Simulation summary

Formula & Theory & Remark & Result \\
\hline
Mo-substitutional Cr in freestanding ML 2H-MoS₂ & rev-vdW-DF2 & a lower bound, as the guest's own compounds aren't counted; not checked against measurements & formation energy of the neutral defect under Mo-rich conditions, with μ_Cr referenced to bcc Cr 0.77 eV; formation energy of the neutral defect under S-rich conditions, with μ_Cr referenced to bcc Cr -1.91 eV \\
fluorine ad-atom on a single freestanding sheet of 2H-phase WSe₂ & r2SCAN+rVV10 & not checked against measurements & formation enthalpy of the neutral defect with respect to F₂(g) -0.67 eV \\
W-substitutional Ru in freestanding ML 2H-WS₂ & r2SCAN+rVV10 & a lower bound, as the guest's own compounds aren't counted; not checked against measurements & uncharged-defect formation energy (W-rich, μ_Ru from bulk hcp Ru) 2.91 eV; uncharged-defect formation energy (S-rich, μ_Ru from bulk hcp Ru) 0.36 eV \\
substitutional OH on the Se site in a freestanding 2H-MoSe₂ monolayer & r2SCAN+rVV10 & not checked against measurements & formation energy when neutral (from O2 gas, H2 gas and solid Se) -0.62 eV \\
Ti on Mo's site beside a vacancy of Te in free-standing monolayer 2H-MoTe2 & rev-vdW-DF2 & a lower bound, as the guest's own compounds aren't counted; not checked against measurements & uncharged-defect formation energy (Mo-rich, μ_Ti from bulk hcp Ti) 1.44 eV; uncharged-defect formation energy (Te-rich, μ_Ti from bulk hcp Ti) 1.17 eV \\